Simulation summary

Compound	Case	Method	Remark	Adsorption energy (negative if bound) [eV]
CF3COOH adsorbed on an amorphous SiO2 surface carrying 4.1 F per nm²	molecular adsorbate, areal density 0.69 nm⁻²	RPBE-D3//r²SCAN+rVV10	not checked against measurements; one small patch, and a learned potential made the glass; the surface is metastable, as it has a lower form	-0.40